Calculated properties

| Compound | Space group | Case | Functional | Remark | Result |
|---|---|---|---|---|---|
| Bi2Sc2AlN5 | R3m | - | r2SCAN | - | computed band gap 0.00 eV |
| AgCoZnGa | F4̄3m | - | AM05 | - | net magnetic moment 0.12 μB per atom |
| La2Ti2O7 | C2/m | - | HSE06 | - | formation energy -3.50 eV per atom |
| MgSr₂Sb₂ | P3̄m1 | - | LDA | without LO-TO splitting | highest zone-center phonon frequency 158 cm⁻¹ |
| In₆PAs₃Sb₂ | P4̄m2 | - | PBEsol | - | shear modulus (Hill average) 24.22 GPa; Young's modulus (Hill average) 62.91 GPa; elastic constant C11 89.25 GPa; elastic constant C12 26.16 GPa; elastic constant C13 41.11 GPa; elastic constant C33 73.42 GPa |
| HfScIn | P4/nmm | - | PBEsol | - | density of states within about 0.2 eV of the Fermi level 0.870 states/eV per atom |
| ZnZr₃ | Pmmn | - | MS-PBEl | doubtful: it includes the strain energy of another functional's geometry | formation energy -0.10 eV per atom |
| GeTiO₄ | Pmma | at the lattice parameters of HfTiO₄ | HSE06 | - | computed smallest direct gap 3.633 eV |
| Cd2HgZnSe4 | P-4m2 | - | r2SCAN | - | lowest optical phonon at the zone centre (negative if imaginary) 19.60 cm⁻¹; mean lattice thermal conductivity at 300 K 1.291 W/(m K); lattice thermal conductivity across the c axis at 300 K 1.490 W/(m K); lattice thermal conductivity along the c axis at 300 K 0.894 W/(m K); mean lattice thermal conductivity at 300 K with a single isotope of each element 1.306 W/(m K) |
| Gd₃ScO | Pm3̄m | under biaxial strain of -2.4% in the (001) plane | r2SCAN | not the ground state | volume 23.8 Å³ per atom |
| reidite (zirconium(IV) silicate) | - | under biaxial strain of +1.6% in the (001) plane | PET-OMAD-S+D3(BJ) (machine-learned potential) | - | energy relative to the unstrained cell 7.407 meV/atom; mean in-plane stress, positive in tension 7.574 GPa |
| InAl₃N₃Sb | Pm | - | rMS-RPBEl | - | density of states within about 0.2 eV of the Fermi level 0.159 states/eV per atom |
| KHI₂ | I4/mcm | - | HSE06 | - | bulk modulus 9 GPa |
| PtPd₂Au | P4/mmm | - | PBEsol | - | density of states within about 0.2 eV of the Fermi level 1.246 states/eV per atom; mean Fermi velocity 3.307 10⁵ m/s; shear modulus (Hill average) 54.37 GPa; Young's modulus (Hill average) 150.5 GPa; elastic constant C11 264.9 GPa; elastic constant C12 179.7 GPa |
| Sc₃YO | Pm3̄m | under 0.5 GPa | r2SCAN | - | volume 19.9 Å³ per atom |
| RbCsMgBr₃Cl | Imm2 | - | LDA (VWN) | doubtful: it includes the strain energy of another functional's geometry | energy of mixing from RbCsMgCl4 and RbCsMgBr4 in the I4mm structure -8.969 meV/atom |
| Ta₈AlGaGe₂ | P422 | under biaxial strain of -2.4% in the (001) plane | r2SCAN | without LO-TO splitting | highest zone-center phonon frequency 418 cm⁻¹ |
| BaPt₂As | I4̄2d | uniaxially strained by -1% along [110] | r2SCAN | - | volume 27.6 Å³ per atom |
| TaPd₂P₂ | P3̄m1 | at the lattice parameters of ZrPd₂P₂ | LDA | - | density of states within about 0.2 eV of the Fermi level 0.526 states/eV per atom |
| Ag2POF5 | Imm2 | - | GW (G0W0@r²SCAN) | - | computed band gap 5.31 eV |
| Ta3Hg | Pm-3n | - | r2SCAN | - | volume 18.4 Å³ per atom |
| antiperovskite Sr3SnO | Pm-3m | +0.8% uniaxial strain along [001] | r2SCAN | - | energy relative to the unstrained cell 0.469 meV/atom; uniaxial stress, positive in tension 0.671 GPa |
| W₂NbC₂Si | Cm | - | PBEsol | - | longitudinal speed of sound in a polycrystal 5.772 km/s; transverse speed of sound in a polycrystal 2.965 km/s; elastic Debye temperature 428.6 K |
| TaMoCN | P-3m1 | - | PBEsol | - | lowest optical phonon at the zone centre (negative if imaginary) 106.9 cm⁻¹; resistivity from phonons at 300 K (in the basal plane) 24.95 μΩ cm; resistivity from phonons at 300 K (along c) 26.85 μΩ cm; electron-phonon coupling constant λ 0.250; electrons' mean free path at 300 K 10.81 nm |